| compound | symmetry | case | method | calculated band gap [eV] |
|---|---|---|---|---|
| Ag2Al2SSe3 | C2 | - | HSE06 | 2.51 |
| In2GaN3 | P-3m1, No. 164 | - | DD-r2SCANH | 1.50 |
| Ti2Co3Al | Cmmm, No. 65 | - | rVV10 | 0.00 |
| Sr2PtO4 | Cmmm, No. 65 | - | WC | 0.89 |
| Li4CuBr5 | R3m, No. 160 | - | B3PW91 | 3.64 |
| MgZnGeS4 | I-4, No. 82 | +1.2% [110] uniaxial strain | PBEsol+U | 2.38 |
| CrHfAs2 | P-3m1, No. 164 | (0001) plane strained biaxially by +2%, remaining dimensions unchanged | LDA | 0.00 |
| Sb3GaN2As2 | Amm2, No. 38 | - | r2SCAN+rVV10 | 0.00 |
| Sn3Se4Te2 | P-3m1, No. 164 | +1.6% uniaxial deformation along [11-20], cell otherwise fixed | r2SCAN-L | 0.00 |
| MgPd2 | Fd-3m, No. 227 | - | MS0 | 0.00 |
| ordered Cd0.5Hg0.5Se0.5Te0.5 | Pmm2, No. 25 | - | PBEsol+D3(BJ) | 0.00 |
| Li5AlO4 | P2/m, No. 10 | - | HSE06 | 7.01 |
| Ca2MgPAs | Cmc21, No. 36 | - | LDA | 1.16 |
| FeCu3 | P4/mmm, No. 123 | - | PBEsol+SOC | 0.00 |
| InAl2PAs2 | P3m1, No. 156 | +1% [0001] uniaxial strain | DD-PBE0 | 1.42 |
| KAgZnSeS | P-1, No. 2 | lattice parameters set to KAgCdSeS values | DD-r2SCANH | 3.51 |